A surface N atom (bonded to 2 Si, and to Al of the adsorbate; 0.4 Å below the adsorbate-free surface's top heavy atom; one of 3 alike) beside reacted AlEt3 (split into Al (on N) and 3 × C2H5 (on Si)) on bare β-Si3N4(0001) (coverage 0.67 per nm²) was studied in r2SCAN on r2SCAN+rVV10 geometries (remark: the surface is metastable, as it has a lower form; other products may be lower), where its N Bader charge (ground state) equals -2.29 e, its Q_Bader of N (final state, incl. core-hole charge) equals -1.72 e and its range of initial-state N 1s core-level shifts among like atoms (max − min) equals 0.07 eV.
Y on Al's site next to a vacancy of N in wurtzite AlN (P63mc) (charge +1) was studied in r²SCAN (remark: leaves out electrons in basins with no nucleus), where its mean QTAIM charge q(N) of 2 atoms 3.6 Å from the centre of the defect equals -2.40 e.